Simulation summary

## ordered Si1.5Ge0.5C in Cm, monoclinic, external pressure of 3 GPa
SevenNet-l3i5 (machine-learned potential) results
volume: 13.1 Å³/atom

## PbCd3S2Se2 in Cm
DFT-PBEsol results
theoretical band gap: 0.44 eV

## TaNbV2O10 in Pm, monoclinic, [010]–[100] shear strain: +3.38%
DFT (r2SCAN) results
hole mass (harmonic mean over directions): 2.639 m_e

## AgAu2N in P4/mmm, tetragonal
SCAN results
remark: without LO-TO splitting
highest zone-center phonon: 510 cm-1